formula  space group  measured  method  result
δ1-MoN  -  a = 2.86, c = 2.8 Å (Bh (WC type)); MoN (phase not stated): density = 9180 kg/m³  r²SCAN  lattice constant a 2.862 Å; lattice constant c 2.841 Å; density 9.063 g/cm³; mean distance to the nearest neighbour 2.179 Å; shortest distance from N to its first shell of neighbours 2.179 Å; longest distance from N to its first shell of neighbours 2.179 Å
GaAl5P6  Cm  -  GLLB-SC  hole mass (harmonic mean over directions) 0.364 m_e